{"formula": "elementary step CH2OH* → CH2* + OH* on IrAl(110) with mixed Al/Ir termination", "xc": "r2SCAN+rVV10//rev-vdW-DF2", "remark": "not checked against measurements", "reaction energy with each species adsorbed separately [eV]": -0.41}
{"formula": "elementary step SiH2N(CH3)2* → SiHN(CH3)2* + H* on the Si-terminated (011) surface of IrSi (axes b < a < c)", "xc": "rev-vdW-DF2", "remark": "not checked against measurements", "reaction energy with each species adsorbed separately [eV]": -0.21}